First-principles data

| Compound | Symmetry | Case | Functional | Remark | Result |
|---|---|---|---|---|---|
| Os2ZrMgC4 | P4mm | +1% biaxial strain parallel to (110) | DFT-PBE | - | density of states within about 0.2 eV of the Fermi level 0.521 states/eV per atom; energy relative to the unstrained cell 2.069 meV/atom; mean in-plane stress, positive in tension 2.741 GPa |
| MgCdTe2 | P3m1 | - | PET-OMAD-S (machine-learned potential) | - | bulk modulus 37 GPa |
| Si3C2 | Cm | uniaxial strain ∥ [010]: +1.6% | DFT-r2SCAN | - | density of states within about 0.2 eV of the Fermi level 0.134 states/eV per atom |
| Al2NaKTe4 | I422 | - | DFT-r2SCAN | doubtful | hole mass (harmonic mean over directions) 0.575 m_e |
| Ta2ScAlO8 | P2 | uniaxial strain ∥ [001]: +3% | GLLB-SC | - | theoretical smallest direct gap 6.258 eV |
| anatase HfO2 | I41/amd | - | r2SCAN+rVV10 | doubtful: it includes the strain energy of another functional's geometry | energy relative to the fluorite structure -16.23 meV/atom |
| AlIn2P2As | P3m1 | - | SevenNet-0 (machine-learned potential) | - | lowest optical phonon at the zone centre (negative if imaginary) 41.62 cm⁻¹ |
| WTiLi2O6 | R3 | uniaxial strain ∥ [0001]: +2.4% | DFT-HSE06 | - | theoretical smallest direct gap 4.301 eV |
| SnMgN2 | R3m | +1% biaxial strain parallel to (11-20) | DFT (LDA) | - | energy relative to the unstrained cell 2.027 meV/atom; mean in-plane stress, positive in tension 2.293 GPa |
| Ca2AsCl | P3m1 | +3% biaxial strain in the (0001) plane, other dimensions held | DFT-PBEsol | - | lowest optical phonon at the zone centre (negative if imaginary) 79.23 cm⁻¹; mean electronic relative permittivity 5.047 |
| AuNaF4 | I4/mcm | under biaxial strain of +2% in the (110) plane, other dimensions fixed | DFT-PBE | doubtful | hole mass (harmonic mean over directions) 2.607 m_e |
| Ge8Se3Te5 | Cm | +3% biaxial strain in the (001) plane, other dimensions held | DFT-PBEsol | - | theoretical band gap 0.3 eV |
| CoCdO2 | R-3m | - | LDA+U | - | largest spin moment on one atom 2.716 μB |
| CoFeCrScO6 | R3 | - | DFT-HSE06 | - | largest spin moment on one atom 4.000 μB |
| Al7PAs6 | R3m | uniaxial strain ∥ [0001]: +2.4% | PET-OMat-S (machine-learned potential) | - | volume 23 Å³ per atom |
| In2MgGeO6 | P-6m2 | at p = 2 GPa | DFT (LDA) | - | volume 11 Å³ per atom |